r2SCAN gives rhombohedral niobium ruthenium germanide (Nb₂Ru₃Ge₂) (R3m) a highest polar longitudinal frequency of 307 cm-1.